Calculated properties

When Ru(CH3NC(CH2)NCH3)(Me-amd)(CO)2 adsorbed on Ru(10-11) (Me-amd: N,N'-dimethylacetamidinate) is calculated with rev-vdW-DF2 (remark: this method missed its lab check), the E_form (ref. Ru(s), CH₄(g), NH₃(g), H₂O(g), H₂(g)) is 7.91 eV.
When the reaction O-H* + Ru(EtCp)2 → O-Ru(EtCp)* + EtCpH (Ru(EtCp)2 = bis(ethylcyclopentadienyl)ruthenium) at a full inhibitor layer of trimethoxy(propyl)silane (bound by Si(nPr)(OMe)3 + H* → SiC5H13O2* + CH4O; 2.8 per nm²), less one molecule per cell, on amorphous SiO2 with 4.1 OH per nm² (1.45 nm² cell, gas at 10 Pa) is calculated with transition-state theory on r2SCAN+rVV10 (remark: not checked against measurements; one patch of a glass that a learned potential made; the slab has a lower form; with estimated vibrations), the log10 of the desorption rate constant of the gaseous product in s⁻¹ at 250 °C is 5.2 and the lg of the reactive collision probability at the surface at 250 °C is -23.2.
When Mo self-diffusion along the Σ19 (116)[1-10] symmetric tilt grain boundary in bcc Mo is calculated with r2SCAN meta-GGA (remark: this method missed its lab check), the Mo vacancy formation energy is 1.06 eV and the E_f(Mo_i) is 0.41 eV.
When a v_O center in alpha-Al₂O₃ (lowest-energy configuration for each charge state) is calculated with r2SCAN meta-GGA (remark: not checked against measurements), the ε(0/+) − Ev is 3.32 eV, the pressure coefficient of the (+1/0) transition level relative to the valence band maximum is -12 meV/GPa and the pressure coefficient of the depth of the (+1/0) charge transition level below the conduction band edge is 61 meV/GPa.